{"compound": "Ga2MgTi", "space_group": "P4/mmm, tetragonal", "method": "DFT (PBEsol)", "DOS within ~0.4 eV of EF [states/eV per atom]": 0.427}
{"compound": "delafossite ScCuO2", "space_group": "R-3m", "system": "Fe substituting for Cu, 1 in 7", "method": "hybrid DFT (HSE06)", "total spin magnetic moment of the cell [μ_B]": 3, "largest on-site spin moment [μ_B]": 3.082}